## W₂HoLiO₈ (No. 13)
r²SCAN results
CBM effective mass: 5.20 m₀

## Na2ZnTiO4 (I-4)
r²SCAN results
CBM effective mass: 0.67 m₀

## NdPmO2S (P3m1)
r²SCAN results
CBM effective mass: 0.66 m₀

## ZrCuKCl₆ (No. 163)
r2SCAN+rVV10 results
CBM effective mass: 8.40 m₀